First-principles data

formula  symmetry  method  density of electronic states at εF [per eV per atom]
Sr3NiIn3Ge2  P-62m, No. 189  r2SCAN  0.37
La16Ni8O33  I-4, No. 82  r2SCAN+U  0.042
La3AuGa3  C2/m  r2SCAN  0.56
La3CoGa  C2/m, No. 12  r2SCAN  0.72